Simulation summary

Crystal, Symmetry, Method, Result
FeSe2F2, Cmmm, r2SCAN+rVV10, mean Bader basin volume (Fe) 12.5 Å³; mean Bader basin volume (Se) 26.1 Å³; mean Bader basin volume (F) 14.8 Å³
Na2ZrBr6, R-3, r2SCAN+rVV10, mean Bader basin volume (Na) 9.4 Å³; mean Bader basin volume (Zr) 12.7 Å³; mean Bader basin volume (Br) 39.3 Å³
Nb₂CrPt₉, "P4/mmm, no. 123", r2SCAN, mean Bader basin volume (Nb) 11.5 Å³; mean Bader basin volume (Cr) 10.2 Å³; mean Bader basin volume (Pt) 16.9 Å³
NiCu₃, "C2/m, no. 12", r2SCAN, mean Bader basin volume (Ni) 11.3 Å³; mean Bader basin volume (Cu) 11.1 Å³
Ag₂BiTe₃, "Cmcm, no. 63", r2SCAN+rVV10, mean Bader basin volume (Ag) 20.8 Å³; mean Bader basin volume (Bi) 25.6 Å³; mean Bader basin volume (Te) 32.7 Å³
Rb₃Pu₃SnSe₈, "R3̄m, no. 166", r2SCAN+rVV10, mean Bader basin volume (Rb) 29.1 Å³; mean Bader basin volume (Pu) 21.6 Å³; mean Bader basin volume (Sn) 18.8 Å³; mean Bader basin volume (Se) 37.8 Å³
Cs₁₁Tl₆Cl₂₉, "C2/m, no. 12", r2SCAN+rVV10, mean Bader basin volume (Cs) 37.2 Å³; mean Bader basin volume (Tl) 17.8 Å³; mean Bader basin volume (Cl) 31.7 Å³
C₁₃H₅F₅O₂, "P2₁, no. 4", r2SCAN+rVV10, mean Bader basin volume (C) 9.1 Å³; mean Bader basin volume (H) 6.1 Å³; mean Bader basin volume (O) 16.5 Å³; mean Bader basin volume (F) 14.9 Å³
SrPd3Zn2, P6/mmm, r2SCAN, mean Bader basin volume (Sr) 18.8 Å³; mean Bader basin volume (Pd) 21.0 Å³; mean Bader basin volume (Zn) 13.8 Å³
MgNbCoIr, F-43m, r2SCAN, mean Bader basin volume (Mg) 4.9 Å³; mean Bader basin volume (Nb) 13.6 Å³; mean Bader basin volume (Co) 15.3 Å³; mean Bader basin volume (Ir) 25.6 Å³
Cs10AlO5, Pnnm, r2SCAN+rVV10, mean Bader basin volume (Cs) 64.3 Å³; mean Bader basin volume (Al) 3.6 Å³; mean Bader basin volume (O) 18.6 Å³
NbVAl, Pnma, r2SCAN, mean Bader basin volume (Nb) 17.9 Å³; mean Bader basin volume (V) 14.1 Å³; mean Bader basin volume (Al) 15.8 Å³
La₂Ti₃O₉, "I23, no. 197", r2SCAN, mean Bader basin volume (La) 19.9 Å³; mean Bader basin volume (Ti) 6.8 Å³; mean Bader basin volume (O) 13.4 Å³
Mg₂Pd₂Au₃, "C2/m, no. 12", r2SCAN, mean Bader basin volume (Mg) 5.6 Å³; mean Bader basin volume (Pd) 18.8 Å³; mean Bader basin volume (Au) 22.3 Å³
NaHg₂IO₆, "R3̄, no. 148", r2SCAN, mean Bader basin volume (Na) 7.6 Å³; mean Bader basin volume (Hg) 18.7 Å³; mean Bader basin volume (I) 8.4 Å³; mean Bader basin volume (O) 12.9 Å³
Sc4InC2As, P-6m2, r2SCAN, mean Bader basin volume (Sc) 10.7 Å³; mean Bader basin volume (In) 34.2 Å³; mean Bader basin volume (C) 18.0 Å³; mean Bader basin volume (As) 26.6 Å³
RbLiHgS₂, "I4̄m2, no. 119", r2SCAN+rVV10, mean Bader basin volume (Rb) 27.6 Å³; mean Bader basin volume (Li) 3.6 Å³; mean Bader basin volume (Hg) 24.4 Å³; mean Bader basin volume (S) 31.7 Å³
Ba₃Mg₄Zn₄, "I4̄3m, no. 217", r2SCAN, mean Bader basin volume (Ba) 32.9 Å³; mean Bader basin volume (Mg) 11.0 Å³; mean Bader basin volume (Zn) 44.8 Å³
CsRb₅Cl₆, "C2/m, no. 12", r2SCAN+rVV10, mean Bader basin volume (Cs) 38.7 Å³; mean Bader basin volume (Rb) 29.1 Å³; mean Bader basin volume (Cl) 39.9 Å³
SrAu₅Ga₂, "Immm, no. 71", r2SCAN, mean Bader basin volume (Sr) 19.0 Å³; mean Bader basin volume (Au) 23.1 Å³; mean Bader basin volume (Ga) 14.4 Å³
Bi3Sb, Pmm2, r2SCAN+rVV10, mean Bader basin volume (Bi) 34.0 Å³; mean Bader basin volume (Sb) 35.1 Å³
La₄IrPd, "P2₁/m, no. 11", r2SCAN, mean Bader basin volume (La) 27.8 Å³; mean Bader basin volume (Ir) 34.4 Å³; mean Bader basin volume (Pd) 33.4 Å³
BiTi₄N₂S, "P6̄m2, no. 187", r2SCAN, mean Bader basin volume (Bi) 27.3 Å³; mean Bader basin volume (Ti) 9.5 Å³; mean Bader basin volume (N) 12.3 Å³; mean Bader basin volume (S) 19.7 Å³
C₄H₄O₄, "Pc, no. 7", r2SCAN+rVV10, mean Bader basin volume (C) 7.7 Å³; mean Bader basin volume (H) 3.2 Å³; mean Bader basin volume (O) 15.9 Å³